- 4H-SiC (P63mc) with Mn on 6.25% of the C sites (3.0×10²¹ cm⁻³), periodic array of neutral dopants, site beside 4 Si (hexagonal), at the undoped r2SCAN lattice, site symmetry m, no spin-orbit coupling: LAK on r2SCAN geometries (remark: not checked against measurements; another form is close in energy, and other methods may prefer it) calculated mean energy of the fourth-lowest minority-spin impurity band in the gap (above the valence band edge) 1.90 eV, calculated bottom of the fourth-lowest minority-spin impurity band in the gap (above the valence band edge) 1.55 eV, calculated top of the fourth-lowest minority-spin impurity band in the gap (above the valence band edge) 2.09 eV, filling of the fourth-lowest minority-spin impurity band in the gap 100 %, share on Mn of the fourth-lowest minority-spin impurity band in the gap 74 %, share on Mn's neighbors of the fourth-lowest minority-spin impurity band in the gap 9.0 %